Calculated properties

HISS+SOC gives the monoclinic InAl2Sb3(010) surface (Cc) (slab thickness = 13.3 Å) an E_vac − E_CBM of 3.9 eV.
HSE gives the orthorhombic Y2ScInN4(100) surface (Pmm2) (slab thickness = 11.9 Å) an E_vac − E_CBM of 1.9 eV.
MGGAC predicts that a two-dimensional structure of trigonal H2Cd2O3 (P-3m1) (2 monolayers) has an E_vac − E_CBM of 2.5 eV.
GGA-PBEsol gives the (111) surface of vacancy-ordered double perovskite Cs2TeBr6 (Fm-3m) (6.3 Å film) an E_vac − E_CBM of 3.8 eV.
HSE predicts that the (001) surface of perovskite SrIrO3 (Pnma) (11.0 Å film) has an E_vac − E_CBM of 4.9 eV.
BEEF-vdW gives the orthorhombic Li3ClI2(100) surface (Imm2) (slab thickness = 4.3 Å) an E_vac − E_CBM of 2.4 eV.
GGA-PBEsol gives the (11-20) surface of CsICl6 (R-3m) (20.0 Å film) an E_vac − E_CBM of 5.1 eV.
r2SCAN-L predicts that a two-dimensional structure of orthorhombic Ga4Se3S (Pmc21) (1-layer-thick film) (remark: doubtful) has an E_vac − E_CBM of 3.7 eV.